First-principles data

When GaBP2 (P-4m2) is calculated with PBEsol, the G_VRH is 83.97 GPa, the VRH-averaged elastic modulus E is 203.3 GPa, the elastic stiffness coefficient c11 is 234.2 GPa, the elastic stiffness coefficient c12 is 34.65 GPa and the elastic stiffness coefficient c13 is 72.47 GPa. We ran LDA on orthorhombic Co3Pt3Ni2 (Fmmm) and found that its net spin moment is 1.00 μB per atom.